{"formula": "TiO₂ in the amorphous state", "case": "reaction Ti-O + H2S → Ti-SH + H-O of one molecule with one Ti-O bond, at one 2.08 Å bond picked for a low transition state and for a low product, with the attacked Ti bonded to 5 O, and the leaving O to 2 Ti at an angle of 143° to the bond, with the molecule beside it, before it reacts", "xc": "r2SCAN+rVV10", "remark": "a learned potential made the glass; other bonds change too", "distance from the attacked Ti to the leaving O [Å]": 2.10, "distance from the attacked Ti to the molecule's S [Å]": 3.38, "distance from the molecule's S to the transferred H [Å]": 1.35, "distance from the leaving O to the transferred H [Å]": 2.82}
{"formula": "Ge(100)-(2×1), with one Cl on each dimer atom", "case": "etch step (*Ge)GeCl3 + HF(g) → *GeH + GeCl3F(g) (HF breaking the last Ge-Ge back bond; once the site has reacted with 2 Cl2), 1.28 nm² cell", "xc": "r2SCAN+rVV10", "remark": "includes the strain of a crowded layer; its k-points omit Γ, so the gap may be too wide; may include the relief of strain in an etched pit", "highest occupied level of the slab (after the step, with any gaseous product gone, relative to vacuum) [eV]": -6.46, "lowest unoccupied level of the slab (after the step, with any gaseous product gone, relative to vacuum) [eV]": -5.02}
{"formula": "pristine Mo(110) slab", "case": "band of the umbrella of CH3 bonded to Al and Mo (one mode per cell) at the reacting site after the step AlMe3 → AlMe2* + Me*, cell area 1.1 nm²", "xc": "rev-vdW-DF2", "remark": "such values missed their lab check in r2SCAN+rVV10; the product may have lower forms", "harmonic wavenumber [cm-1]": 1191}
{"formula": "zinc-blende cadmium sulfide", "case": "Rh_Cd", "xc": "HSE06", "remark": "a charge may not be stable", "highest stable charge [e]": 2}
{"formula": "reaction Ni(Me-amd)2* → Ni(Me-amd)* + Me-amd* on Al/Ni-terminated NiAl(110) precovered with 7.3 CH3 per nm²", "case": "1.64 nm² cell, Me-amd: N,N'-dimethylacetamidinate", "xc": "harmonic transition-state theory on rev-vdW-DF2", "remark": "this method missed its lab check on clean surfaces' barriers; any barrier to entering the layer is left out; may be too fast, as any rise to the separated fragments isn't counted", "log10 of the reaction probability per collision from the gas (300 °C, if the layer doesn't block it)": -3.6}
{"formula": "otherwise bare InP(110)", "case": "reaction Ga(CH3)2* → GaCH3* + CH3* (decomposition of an adsorbed fragment; the group's CH3 moves to a surface In atom that is bonded to its site, and its Ga atom bonds to a surface P atom that is two bonds from its site) at two bonded surface atoms (In-CH3 and P-Ga(CH3)2), 1.47 nm² surface cell", "xc": "transition-state theory on r2SCAN+rVV10", "remark": "this method missed its lab check on barriers", "log10 of the rate constant of crossing the barrier in s⁻¹ (400 °C)": 6.9, "log10 of the rate constant of crossing the barrier in s⁻¹ (550 °C)": 8.0, "log10 of the rate constant of crossing the barrier in s⁻¹ (700 °C)": 8.7}
{"formula": "4H-silicon carbide", "sg": "P6₃mc, no. 186", "case": "(Ti_Si–Be_Si) defect complex, Si(h) and Si(k) sites, total magnetization 1 μ_B (q = -1) and 0 μ_B (q = -2)", "xc": "HISS", "remark": "such values missed their lab check", "emission width at 0 K (electron capture at charge -1) [eV]": 0.56}
{"formula": "the reaction Hf(N(CH3)2)Cp(NH)* → Hf(HN(CH3)2)CpN* on Hf/N-terminated HfN(100)", "xc": "optB88-vdW//rev-vdW-DF2", "remark": "this method puts whole depositions too far uphill", "reaction energy (each species adsorbed separately) [eV]": 2.11}
{"formula": "m-hafnium oxide", "case": "(La_Hf–C_O) defect complex, charge 0, spin 1/2, on the O site with 4 Hf at a mean 2.20 Å, about C1 symmetry, nucleus: C with 1 O at 1.40 Å, 3 Hf at 2.13 to 2.49 Å and 1 La at 2.56 Å, part of the defect and with the most spin", "xc": "PBEsol on HSE06 geometries", "isotropic ¹³C hyperfine coupling a [MHz]": 29.4, "axial ¹³C hyperfine coupling b (A∥ = a + 2b) [MHz]": 49.2, "net spin on the atom (in its Voronoi cell) [electrons]": 0.537}
{"formula": "tetragonal ordered In₀.₅Al₀.₅P", "sg": "P4̄m2, no. 115", "case": "Ti_Al", "xc": "HSE06", "distance from the Ti atom to its nearest neighbour, P (charge +1) [Å]": 2.40, "displacement of the Ti atom from the lattice site (charge +1) [Å]": 0.01, "distance from the Ti atom to its nearest neighbour, P (charge 0) [Å]": 2.46, "displacement of the Ti atom from the lattice site (charge 0) [Å]": 0.00, "distance from the Ti atom to its nearest neighbour, P (charge -1) [Å]": 2.49, "displacement of the Ti atom from the lattice site (charge -1) [Å]": 0.01}
{"formula": "β-gallium oxide", "sg": "C2/m, no. 12", "case": "Os_Ga, Ga site, CN = 6 (O), d_avg = 2.00 Å, M = 3 μB (q = +2), 2 μB (q = +1)", "xc": "HISS", "remark": "the host also self-traps holes; such barriers missed their lab check, and real ones can be far lower", "classical capture barrier from the configuration-coordinate curves (hole capture at charge +1) [eV]": 0.56, "Marcus capture barrier (hole capture at charge +1) [eV]": 0.49}
{"formula": "rutile cell of 16 TiO₂ formula units in which 1 Ga and 1 P occupy Ti sites", "case": "lowest in energy of the configurations sampled, zero-stress P1 structure, undistorted rutile axes a ≤ b, monodomain at 0 K with strain held fixed", "xc": "r2SCAN+rVV10 with PBEsol's Born charges and ε∞", "remark": "this method missed its lab check; the rutile cell can't hold a distortion that may lower it; the cell is polar, so this may be a frozen ferroelectric's response; undoped rutile TiO2 comes out much too soft", "lowest principal static permittivity": 123, "middle principal static permittivity": 128, "highest principal static permittivity": 181}
{"formula": "SiO₂/4H-SiC(11̄00)", "case": "O atom (bonded to 1 C at 1.43 Å and 2 Si at 1.76 to 1.78 Å; 2.0 Å from the defect's centre; 0.7 Å into the amorphous SiO2 from the interface) at a Si dangling bond (backed by three C) with added H (charge +1; spin moment 1 μB; 0.5 Å into the amorphous SiO2 from the interface) in a stack", "xc": "HSE06 ΔSCF", "remark": "atoms' shifts narrowly missed their lab check; one small model of the interface; the mean of any spin-split line; the defect has rebonded away from its first site", "core-level O 1s binding-energy shift (relative to the mean line inside the amorphous SiO2 without the defect) [eV]": 2.86}
{"formula": "reaction Ir(MeCp)(cod)(g) + 9/2 CH3CH(CH3)OH(g) → Ir(s) + 9/2 CH3C(CH2)OH(g) + 7 C2H4(g)", "case": "cod: 1,5-cyclooctadiene", "xc": "r2SCAN+rVV10//rev-vdW-DF2", "remark": "this method missed its lab check, putting depositions too far uphill", "electronic reaction energy [eV]": 7.79, "reaction free energy with each gas at 1 bar (200 °C) [eV]": 2.02, "reaction free energy with each gas at 1 bar (300 °C) [eV]": 0.95, "reaction free energy with each gas at 1 bar (400 °C) [eV]": -0.11}
{"formula": "H-Si(111) surface with each top Si atom singly terminated", "case": "etch step (*Si)2SiBr2 + HBr(g) → (*Si)SiBr3 + *SiH (HBr breaking the Si-Si back bond; once the site has reacted with 1 HBr), 1.15 nm² surface cell", "xc": "r2SCAN+rVV10", "remark": "not checked against measurements", "adsorption energy before reaction (negative if bound) [eV]": -0.23, "reaction energy (from the separated reactants to the product, at the best site found) [eV]": -0.39}
{"formula": "shorted capacitor of wurtzite AlN (0001) on Pt(111) and under Ti-ended TiN(111)", "case": "8 cation planes thick, fcc Pt and rock-salt TiN strained to fit the film, abrupt single-domain model, polarized toward the top interface", "xc": "RPBE on r2SCAN+rVV10 geometries", "remark": "the same calculation in HSE06 missed its lab check; an electrode reconstructed", "electron barrier (interface that the polarization points away from) [eV]": 3.02, "electron barrier (interface that the polarization points toward) [eV]": 2.23, "hole barrier (interface that the polarization points away from) [eV]": 1.29, "hole barrier (interface that the polarization points toward) [eV]": 2.08}